crystal & symmetry & method & remark & energy of mixing from Cu2NiAl3 and Cu2AgAl3 in the P4/mmm structure [meV/atom] \\
\hline
Cu4NiAgAl6 & I4/mmm & vdW-DF3-opt2 & doubtful: it includes the strain energy of another functional's geometry & 35.40 \\